DFT-PBEsol gives the gamma′-TiCo3(111) surface (4.1 Å slab) (remark: doubtful) a work function of 4.65 eV. DFT-PBE gives the KMnS2(001) surface [C2/c, #15] (9.7 Å slab) (remark: doubtful) a work function of 4.46 eV. DFT-PBEsol gives the Mg4Ni3(001) surface [C2/m, #12] (16.0 Å slab) a work function of 3.91 eV. BLYP predicts that the AuCuSn2(010) surface [Imm2, #44] (15.7 Å slab) has a work function of 4.20 eV. PBE+D4 gives the (100) surface of Ca4P2O [I4/mmm] (6.7 Å film) a work function of 3.09 eV. DFT-r2SCAN predicts that the NiAg2Cu3(100) surface [C2/m, #12] (15.9 Å slab) has a work function of 4.31 eV. DFT (LDA) predicts that the fcc In(001) surface (9.5 Å slab) has a work function of 4.15 eV. When In (I4/mmm) is measured, the work function is 4 eV. DFT-PBEsol predicts that the NbPSe(100) surface [Immm, #71] (8.6 Å slab) has a work function of 4.88 eV. DFT (LDA) predicts that an ultrathin sheet of ZrSnS4 [C2/m, #12] (N = 3 layers) has a work function of 6.46 eV. DFT-PBE predicts that a thin (001)-oriented layer of W2Mo5 (approx. thickness: 10 Å, orientation: {411} (parent cubic basis), substitution: Nb for outermost Mo) has a work function of 3.42 eV. DFT-r2SCAN gives the NbWMo2(010) surface [Cmm2, #35] (9.1 Å slab) a work function of 4.60 eV. r2SCAN+rVV10 predicts that an ultrathin sheet of W2HfMoS4Se4 [Pm, #6] (thickness 1 layer) (remark: doubtful) has a work function of 5.81 eV. DFT-PBE gives a thin (0001)-oriented layer of Te (≈14 Å thick, Te → Se substitution at the outermost Te sites) a work function of 5.13 eV. DFT (LDA) gives a thin (001)-oriented layer of Fe (with a thickness of about 10 Å) a work function of 4.28 eV. optB88-vdW predicts that the ordered Zr0.5Ti0.5Si2(010) surface [Amm2, #38] (3.6 Å slab) has a work function of 4.54 eV. PBE+D3(BJ) predicts that the (100) surface of LiMgAs [P4/nmm] (9.8 Å film) has a work function of 3.72 eV. DFT-PBEsol gives the Hf2PtNiGe2(11-20) surface [R3m, #160] (6.3 Å slab) a work function of 4.31 eV. DFT-PBE predicts that the CaGa2(11-20) surface [P63/mmc, #194] (6.8 Å slab) has a work function of 3.75 eV. PBE+SOC gives the Cu3Au-type HfIr3(111) surface (9.1 Å slab) a work function of 4.71 eV. DFT-PBEsol gives the hexagonal close-packed Ti(10-10) surface (5.0 Å slab) a work function of 4.06 eV. As measured, Ti (P63/mmc) has a work function of 4.3 eV. DFT-PBE predicts that the (010) surface of CdIn [Cmmm] (18.9 Å film) has a work function of 4.01 eV. DFT-PBEsol predicts that the (110) surface of B2 CoFe [Pm-3m] (9.9 Å film) has a work function of 4.98 eV. DFT-PBEsol gives the ordered Mg0.5Hg0.5S(110) surface [P4/mmm, #123] (8.1 Å slab) a work function of 4.97 eV. DFT-PBEsol gives the (0001) surface of WPb2 [P6222] (10.1 Å film) a work function of 4.24 eV.